Computed values

Within G0W0+BSE, SrSnHf2O6 (R3, #146) is found to have a refractive index n at 589 nm with electron-hole interaction of 2.100. Within G0W0+BSE, HgAl2O4 (P-42m, #111) is found to have a refractive index n at 589 nm with electron-hole interaction of 1.963. Ba3La3YO9 (R3) was studied in HSE06+BSE, where its refractive index n at 589 nm with electron-hole interaction equals 2.074. Experiment gives unstrained Al2SiO5 (kyanite, P-1) a refractive index of 1.72 (at 589 nm). Within HSE06+BSE, kyanite (Al2SiO5) (P-1, #2) ((100)-plane biaxial strain: -3.6%) is found to have a refractive index n at 589 nm with electron-hole interaction of 1.747. Pb2HfZrO6 (Fm-3m, #225) was studied in G0W0+BSE, where its refractive index n at 589 nm with electron-hole interaction equals 2.768. Experiment gives unstrained MgGeO3 (phase not stated) a refractive index of 1.759 (at 589 nm, greatest principal value). Within HSE06+BSE, ilmenite-type MgGeO3 (R-3) (-1.5% uniaxial strain along [1-100]) is found to have a refractive index n at 589 nm with electron-hole interaction of 1.894. Within HSE06+BSE, RbZn2I5 (C2) is found to have a refractive index n at 589 nm with electron-hole interaction of 2.161. In the lab, unstrained BaAl2O4 (P63) shows a refractive index of 1.683 (at 589 nm). barium aluminate (P6322, #182) ((0001)-plane biaxial strain: -2.4%) was studied in HSE06+BSE, where its refractive index n at 589 nm with electron-hole interaction equals 1.800. When GeSe2 (phase not stated) is measured, the refractive index is 2.83 (at 589 nm, middle principal value). germanium diselenide (P41212, #92) was studied in G0W0+BSE, where its refractive index n at 589 nm with electron-hole interaction equals 2.920. Within HSE06+BSE, NaAlSe2 (I-42d) (+1.6% uniaxial strain along [110]) is found to have a refractive index n at 589 nm with electron-hole interaction of 2.451. Within HSE06+BSE, CaInAlSe4 (I-4, #82) is found to have a refractive index n at 589 nm with electron-hole interaction of 2.623. CaBAsO5 (P3121, #152) (at the lattice parameters of CaBPO5) was studied in HSE06+BSE, where its refractive index n at 589 nm with electron-hole interaction equals 1.793. C12H14Cl2N2O8 (P-1) (at 4.5 GPa) was studied in G0W0+BSE, where its refractive index n at 589 nm with electron-hole interaction equals 1.760. SrLu2HfO6 (R-3, #148) was studied in HSE06+BSE, where its refractive index n at 589 nm with electron-hole interaction equals 2.025. C8H26Al2N4 (P-1, #2) (pressure: 4.5 GPa) was studied in G0W0+BSE, where its refractive index n at 589 nm with electron-hole interaction equals 1.800. Within HSE06+BSE, MgZrO3 (R-3c) is found to have a refractive index n at 589 nm with electron-hole interaction of 2.135. Experiment gives unstrained ZrO2 (phase not stated) a refractive index of 2.19. Within HSE06+BSE, ZrO2 (Pca21) (+3% biaxial strain in the (010) plane) is found to have a refractive index n at 589 nm with electron-hole interaction of 2.330. In the lab, Sb2O3 (senarmontite, Fd-3m) at ambient pressure shows a refractive index of 2.1 (at 589 nm). antimony trioxide (P21/m, #11) (pressure: 4 GPa) was studied in HSE06+BSE, where its refractive index n at 589 nm with electron-hole interaction equals 2.645. Within HSE06+BSE, LaLuAl2O6 (P4/mmm) (at 3 GPa) is found to have a refractive index n at 589 nm with electron-hole interaction of 2.164. Within G0W0+BSE, arsenic trichloride (R-3, #148) (pressure: 8 GPa) is found to have a refractive index n at 589 nm with electron-hole interaction of 2.365. LuTaN2O (P21/c, #14) was studied in HSE06+BSE, where its refractive index n at 589 nm with electron-hole interaction equals 2.918.